DFT (r2SCAN) gives Sn3Zn2O8 (space group C2/m) an average nearest-neighbor distance around Zn (CN = 5) of 2.114 Å.